{"compound": "zirconium", "space_group": "P6₃/mmc", "system": "vacancy-mediated migration of Y, on the Zr sublattice, in a pair with one Zr vacancy", "method": "r2SCAN", "magnetic moment of Y in the lowest-energy state [μB]": 0, "relaxation volume Ω_rel of the lowest-energy state [Å³]": -3.6, "nearest yttrium-zirconium separation in the lowest-energy state [Å]": 3.17}